Cs4ZnH6 in Cm | r2SCAN+rVV10 | electron band mass: 1.30 m0